{"compound": "Ru(PhEt)(chd) adsorbed on Ru(10-15) precovered with 1.2 PhEt per nm²", "system": "1.69 nm² cell, PhEt: ethylbenzene, chd: 1,3-cyclohexadiene", "method": "rev-vdW-DF2", "remark": "an adsorbate's ring lies on the surface, and has nearly left its metal", "shortest bond from adsorbate Ru to surface Ru [Å]": 2.50, "minimum bond length from adsorbed-species carbon to surface ruthenium [Å]": 2.16, "maximum C-C bond length within the adsorbate [Å]": 1.54, "r_max(Ru–C), adsorbate-internal bonds [Å]": 2.54, "adsorbate Ru–H bond length [Å]": 1.95, "adsorbate C–H bond length [Å]": 1.14}